We ran RPBE on Ni substituting for Si at the coincidence NiSi2–α-quartz interface (Si-terminated NiSi2(111), O-terminated SiO2(0001)) (antisite coverage of 1 per 0.88 nm², lattice matching 7:4 (surface cells), θ = 19.1°, ε(SiO2) = 2.4%, 2.4%) (remark: the same calculation in r2SCAN missed its lab check; an idealized interface, with no sites tried inside the SiO2; the partner has distorted; a lower, rearranged form isn't counted; the conductor would break within itself first; the bare oxygen-rich face may have a lower form) and found that its Rice-Wang change in the work of separation per antisite atom (negative if embrittling) (antisite atom on the NiSi2 fracture surface) is -0.61 eV. When Si occupying W sites at the coincidence-lattice interface of tetragonal WSi2(110) against Ti-terminated TiN(111) (antisite coverage of 1 per 0.71 nm², lattice matching 4:9 (surface cells), θ = 0.2°, ε(TiN) = 1.2%, 0.4%) is calculated with RPBE (remark: the same calculation in r2SCAN missed its lab check; an idealized interface, with no sites tried inside the TiN; the conductor would break within itself first), the Rice-Wang change in the work of separation per antisite atom (negative if embrittling) (antisite atom on the TiN fracture surface) is -0.73 eV.